Task: estimate the r2SCAN result for TaVRe [#107].
Answer: D_calc 15.24 g/cm3, crystal binding energy relative to isolated atoms 7.09 eV per atom and DOS(EF) 0.42 per eV per atom

Task: estimate the r2SCAN+rVV10 result for Ag6V2F9 [P3].
Answer: D_calc 6.59 g/cm3, energy above the convex hull of competing phases 31 meV atom⁻¹, crystal binding energy relative to isolated atoms 4.15 eV per atom and DOS(EF) 0.25 per eV per atom